Crystal, System, Functional, Shortest adsorbate–surface C–Cu distance [Å], Shortest adsorbate–surface O–Cu distance [Å], Largest change in C–O bond distance upon adsorption [Å], Largest-magnitude change in C-C bond length on adsorption (signed) [Å], Largest change in O–H bond distance upon adsorption [Å]
enol H(hfac) adsorbate on clean Cu(100), "coverage 0.99 × 10¹⁴ cm⁻², molecular state", r2SCAN+rVV10, 2.00, 1.98, 0.134, 0.103, -0.021